Within r²SCAN+rVV10, samarium(0001) on tungsten disulfide (0001) (remark: this method failed a lab check: work of separation) is found to have a work of separation of 1.37 J/m2.
Within r²SCAN+rVV10, Mn2Au(001) on silver thioarsenate (110) (remark: this method failed a lab check: work of separation) is found to have a work of separation of 2.78 J/m2.
Within r²SCAN+rVV10, I-43d Cu15Si4(100) on Fm-3m LaP(100) (remark: this method failed a lab check: work of separation) is found to have a work of separation of 1.78 J/m2.
rubidium hydride (100) deposited on Sb2AsS2(20-1) was studied in r²SCAN+rVV10 with HSE06 band edges, where its valence band step from the substrate to the film equals -0.888 eV and its conduction band step from the substrate to the film equals 2.41 eV.
Within r²SCAN+rVV10 with HSE06 band edges, the AuSn4(010)/scandium nitride (100) interface (remark: this method failed a lab check: a barrier's change between two metals on one substrate) is found to have an n-type Schottky barrier of 0.454 eV and a p-type Schottky barrier of 0.470 eV.
Within r²SCAN+rVV10, tantalum iridium telluride (001) on copper(100) is found to have a work of separation of 1.09 J/m2, a shortest nearest-neighbor distance across the interface of 2.48 Å and a work function of the film minus that of the substrate of -0.0465 eV.
Within r²SCAN+rVV10 with HSE06 band edges, silver aluminum selenide (110) deposited on aluminum arsenide (110) is found to have a valence band step from the substrate to the film of -0.504 eV and a conduction band step from the substrate to the film of -0.171 eV.
Fm-3m BaF2(110) on F-43m InAs(110) was studied in r²SCAN+rVV10 with HSE06 band edges, where its valence band step from the substrate to the film equals -5.23 eV and its conduction band step from the substrate to the film equals 3.31 eV.
the gallium antimonide/In0.5Ga0.5As0.9375Sb0.0625 heterojunction on a (110) GaSb substrate was studied in HSE06 + SOC (remark: a layer has next to no gap), where its conduction band step from the first layer to the second layer equals -1.00 eV, its valence band step from the second layer to the first layer equals 0.412 eV, its calculated band gap E_g of the first layer equals 0.593 eV and its calculated band gap E_g of the second layer equals 0.00201 eV.
Within r²SCAN+rVV10, C2/m TiO(20-1) on P63/mmc PtSn(10-11) is found to have a work of separation of 3.56 J/m2, a shortest nearest-neighbor distance across the interface of 2.54 Å and a work function of the film minus that of the substrate of -2.13 eV.
the 2D heterostructure tungsten disulfide/zirconium diselenide was studied in r²SCAN+rVV10 with HSE06 band edges, where its conduction band step from the bottom layer to the top layer equals 1.09 eV.
Within r²SCAN+rVV10 with HSE06 band edges, Pn-3m Ag2O(110) on I-42d CuAlSe2(110) is found to have a valence band step from the substrate to the film of 0.110 eV and a conduction band step from the substrate to the film of -1.17 eV.